Computed values

| compound | space group | case | theory | computed band gap [eV] | measured |
|---|---|---|---|---|---|
| willemite-II Si$_{3}$N$_{4}$ | - | (001) in-plane biaxial strain of +3% | PBE | 3.8 | unstrained Si3N4 (amorphous): band gap 5.0 eV (stoichiometric) |
| Hf$_{2}$Zr$_{2}$WC$_{5}$ | R$\bar{3}$m | (0001) in-plane biaxial strain of +1% | LAK | 0.0 | - |
| VWN | Cm | - | LDA | 0.0 | - |
| Ru$_{2}$Rh | P$\bar{3}$m1 | - | r2SCAN | 0.0 | - |
| In$_{3}$Al$_{3}$PAs$_{5}$ | Cm | -3% uniaxial deformation along [001] | HSE06@PBE | 1.4 | - |
| LaSbSc$_{2}$O$_{6}$ | R32 | at p = 16 GPa | GW (G0W0@PBE) | 1.6 | - |
| Li2CoRhO4 | C2/m | -1.5% biaxial strain in the (100) plane | HSE03 | 2.9 | - |
| Ge3Si3N8 | P-6 | +1.5% biaxial strain in the (0001) plane | optB88-vdW | 2.7 | - |